First-principles data

the bcc Mo(110) / CsCl-type RhAl(110) junction, listed from the bottom up, matched at 4:2 surface cells, strained by up to 2.9%, close-packed rows parallel by LAK + Landauer transport (remark: the same calculation in r2SCAN missed its lab check on sharp joins of pure metals; an idealized interface) -> specific resistance 4.41 fΩ m², electron reflection coefficient R (mean), bottom Mo side incidence 86.4 %, R̄ for electrons incident from the upper RhAl 57.4 %, area-normalised Landauer conductance, G/A 0.1630 ×10¹⁵ S/m²